Computed values

Crystal; System; Method; Remark; C_Q (e²qQ/h) of ¹⁷O [MHz]
a-InGaZnO4 (cooling rate 3 K/ps); O atom (bonded to 1 Ga and 2 Zn at 1.79 to 2.02 Å), defect-free, melt-quenched sample 7; HSE06 on r2SCAN geometries; "such values missed their lab check; a learned potential made the glass"; 4.97